Computed values

Ni2In2O5 (P-3) by r²SCAN+U -> density 6.91 g/cm³, energy above competing phases 84 meV/atom
KNSe2V2(001) slab (P4/mmm, no. 123) by DFT-r2SCAN -> work function 1.43 eV
La4NiTi2N7 (I4mm) by DFT-r2SCAN -> volume 15.4 Å³ per atom
AlH4Li (P2/m, no. 10), ISPIN = 1 by r²SCAN+rVV10 -> calculated band gap 4.01 eV